Cu3AgTiTe4 (space group I222), -2.4% biaxial strain in the (001) plane, other dimensions held by GLLB-SC -> directionally averaged hole effective mass (harmonic mean) 0.909 m₀
trigonal Sn2HfSSe5 (space group P3m1), -0.75% uniaxial strain along [1-100] by vdW-DF -> directionally averaged hole effective mass (harmonic mean) 0.526 m₀
monoclinic Bi2AgS3Cl (space group P21/m), -1% biaxial strain in the (001) plane by rSCAN -> directionally averaged hole effective mass (harmonic mean) 0.511 m₀
tetragonal ordered Al0.8Ga0.2P (space group I-4) by GGA-PBEsol -> directionally averaged hole effective mass (harmonic mean) 0.318 m₀, Voigt–Reuss–Hill shear modulus 47.02 GPa, Young's modulus (Voigt–Reuss–Hill average) 119.4 GPa, C11 139.5 GPa, C12 54.78 GPa
wurtzite ZnSe, -1.5% uniaxial strain along [11-20] by DFT-LDA -> directionally averaged hole effective mass (harmonic mean) 0.251 m₀, elastic strain energy 1.330 meV atom⁻¹, stress along the uniaxial loading direction (positive for tension) -1.308 GPa [experiment: unstrained ZnSe (zincblende, F-43m): hole mass = 0.6 m_e (300 K)]
orthorhombic TaLiS3 (space group Pnma) by AM05 (remark: doubtful) -> directionally averaged hole effective mass (harmonic mean) 0.608 m₀
cubic WBa3O6 (space group Fm-3m) by GGA-PBEsol (remark: doubtful) -> directionally averaged hole effective mass (harmonic mean) 1.023 m₀
MoO3-II by DFT-LDA (remark: doubtful) -> directionally averaged hole effective mass (harmonic mean) 1.712 m₀